DFT results

| Compound | Symmetry | Case | Functional | Remark | ΔEB(F 1s) relative to F_O (q = +1) [eV] | F 1s initial-state CLS vs. F_O (q = +1) [eV] | F 1s XPS shift due to final-state effects (referenced to fluorine substituting for oxygen in the +1 charge state) [eV] |
|---|---|---|---|---|---|---|---|
| monoclinic HfO2 | P21/c | La on Hf's site next to interstitial F, charge -2, atom: F with 3 Hf at 2.21 to 2.83 Å, 7 O at 2.35 to 2.72 Å and 1 La at 2.47 Å, part of the defect | r²SCAN ΔSCF | such values missed their lab check, which had only other elements | -2.11 | -1.96 | -0.15 |